Calculations on oxygen vacancy with incorporated sulfur near the interface of amorphous SiO2 on amorphous InGaZnO4, model 2 (0.5 Å into the amorphous InGaZnO4 from interface 1) with HISS (remark: one site in one model; a metastable level in HSE06; includes a wider rearrangement of the stack; the same calculation in HSE06 missed its lab check) yield a (+2/+1) charge transition level above the VBM of amorphous InGaZnO4 of 2.53 eV and a (+1/0) charge transition level above the VBM of amorphous InGaZnO4 of 1.17 eV.
Calculations on H_i point defect near the interface of a-Al2O3 on a-InGaZnO4 (4.7 Å into the amorphous InGaZnO4 from interface 1, bonded to 1 O at charge +1, bonded to 1 In + 1 Zn at charge -1) with HISS (remark: one site in one model; one charge is only metastable; the glass itself may hold the carrier; includes a wider rearrangement of the stack; not converged with the cell's size; its depth differs with its charge; the same calculation in HSE06 missed its lab check) yield a (+1/-1) charge transition level above the VBM of amorphous InGaZnO4 of 4.06 eV.